First-principles data

Q: What does r2SCANh+SOC give for orthorhombic AgSi2P3 in Imm2?
A: The calculated band gap is 0.45 eV.

Task: estimate the PBEsol+DMFT result for ZrTiWSi6 in P2.
Answer: calculated band gap 0.00 eV

Task: estimate the LDA result for CuPN2 in I-42d.
Answer: calculated band gap 1.83 eV

Task: estimate the PBEsol result for trigonal ZrHf3B2S2 in P3m1.
Answer: calculated band gap 0.00 eV

Q: What does HSE12 give for rhombohedral Mo2Si3C5 in R3m?
A: The calculated band gap is 0.00 eV.

Q: What does HSE06+D3(BJ) give for TiTaS in P4/nmm?
A: The calculated band gap is 0.00 eV.

Task: estimate the HSE06+D3 result for orthorhombic Cl3F in Cmc21 (at p = 2 GPa).
Answer: calculated band gap 4.11 eV

Task: estimate the RS-DDH result for CaIrO3-type magnesium metasilicate (+2% axial strain along [010] at fixed cross-section).
Answer: calculated band gap 8.03 eV
As measured, unstrained MgSiO3 (enstatite, Pbca) has a band gap of 8.8 eV (300 K, normal-incidence specular reflectance).

Task: estimate the r²SCAN result for orthorhombic CoSi (cobalt monosilicide) in Pnma (ε_biax = +2.4% in the (001) plane).
Answer: calculated band gap 0.00 eV

Q: What does PBEsol give for tetragonal BaCsBr3 in I4/mcm?
A: The calculated band gap is 4.21 eV.

Q: What does HSE06 give for orthorhombic Ti3NbC2Si2 in Pmm2?
A: The calculated band gap is 0.00 eV.

Q: What does HSE06 give for TiWCu in P4/nmm (+3.6% biaxial strain in the (110) plane)?
A: The calculated band gap is 0.00 eV.

Q: What does PBEsol give for BaGeAs2O8 in C2/m (-3% biaxial strain in the (001) plane)?
A: The calculated band gap is 3.13 eV.

Q: What does r²SCAN give for monoclinic SnCaSr2Te4 in P2/m?
A: The calculated band gap is 2.04 eV.

Task: estimate the HSE06 result for La2LuScO6 in P21/c.
Answer: calculated band gap 6.12 eV

Q: What does r2SCAN50 give for MgAu2Se4 in I41/a?
A: The calculated band gap is 2.47 eV.

Task: estimate the GW (G0W0@HSE06) result for orthorhombic HfSr2S4 in Pbam (uniaxial strain ε = -0.5% along [010]).
Answer: calculated band gap 2.91 eV

Task: estimate the HSE06 result for trigonal Zn3CdSe3Te in P3m1.
Answer: calculated band gap 0.72 eV

Task: estimate the PBEsol result for hexagonal TaVCB in P-6m2.
Answer: calculated band gap 0.00 eV

Q: What does mBJ give for rhombohedral Sn2HgZnO6 in R3 (in the ZnHgPb2O6 lattice)?
A: The calculated band gap is 1.29 eV.

Q: What does PBEsol give for hexagonal Li2Hf in P6/mmm?
A: The calculated band gap is 0.00 eV.

Q: What does optB88-vdW give for tetragonal Mo3TiTa in I4mm?
A: The calculated band gap is 0.00 eV.

Task: estimate the HSE06 result for InVO4 in Cmcm.
Answer: calculated band gap 4.83 eV

Task: estimate the HSE06 result for orthorhombic PdRb2F2Cl2 in Pmm2.
Answer: calculated band gap 3.19 eV